Simulation summary

Formula & Symmetry & System & Functional & Remark & E_form [eV atom⁻¹] \\
\hline
HfZrSi2O8 & Pm & - & PBE & - & -2.86 \\
ordered PbGe0.5Sn0.5 & P3m1 & - & PBEsol & - & 0.25 \\
spinel ZnNi2O4 & - & moments aligned ferromagnetically & PBEsol & doubtful: it includes the strain energy of another functional's geometry & -1.03 \\
MoVSn2S8 & C2/m & - & PBEsol & - & -0.54 \\